DFT results

BAs (F-43m) with Ge on 3.12% of the B sites (1.1×10²¹ cm⁻³), periodic array of neutral dopants, at the undoped r2SCAN lattice
functional: r²SCAN
remark: not checked against measurements
mean Δa/a0 (free cell): 0.592 %
dopant lattice expansion coefficient β = (Δa/a)/N: 5.18 Å3
calculated lattice-strain contribution to the doping-induced band gap change: 0.019 eV